DFT results

r²SCAN+rVV10 run on Si3H8 adsorbate on a hydroxylated α-Al2O3(0001) surface with a bridging OH coverage of 15.3 per nm², adsorbed without dissociation, 0.73/nm² (remark: not checked against measurements) finished: E_ads (negative for stable adsorption) = -0.48 eV
optB88-vdW//rev-vdW-DF2 run on Mo(CO)6 adsorbed on Mo(110) precovered with 4.6 NH per nm², 1.75 nm² cell (remark: the same calculation in rev-vdW-DF2 missed its lab check on clean surfaces) finished: adsorption energy (negative values indicate binding) = -4.27 eV, ΔΔE_ads vs. clean surface (positive = weaker binding) = 0.13 eV
r²SCAN+rVV10 run on WF6 adsorbed on dried amorphous SiO2, with strained, exposed Si and 1.4 free OH per nm², coverage 0.69 per nm², intact (remark: this method missed its lab check; one small patch, and a learned potential made the glass; the surface is metastable, as it has a lower form; at best metastable, as a reacted form is lower in r2SCAN+rVV10) finished: E_ads (negative for stable adsorption) = -0.53 eV
RPBE-D3//r²SCAN+rVV10 run on HCl/m-HfO2(-111), hydroxylated (terminal OH: 2.3 nm⁻², bridging OH: 2.3 nm⁻², H2O: 2.3 nm⁻²), adsorbed without dissociation, 0.76/nm² (remark: not checked against measurements; at best metastable, as a reacted form is lower in r2SCAN+rVV10) finished: E_ads (negative for stable adsorption) = -0.38 eV
ωB97M-V//r²SCAN+rVV10 run on iPrOH adsorbed on Si(111), with one H on each top Si atom, adsorbed without dissociation, 0.87/nm² (remark: not checked against measurements) finished: E_ads (negative for stable adsorption) = -0.32 eV